Calculated properties

GGA-PBEsol gives TlInF3 (space group C2/m) (remark: without LO-TO splitting) a highest-frequency Γ mode without LO–TO splitting of 395 1/cm.
GGA-PBEsol predicts that WSnF5 (space group C2/c) (remark: without LO-TO splitting) has a highest-frequency Γ mode without LO–TO splitting of 548 1/cm.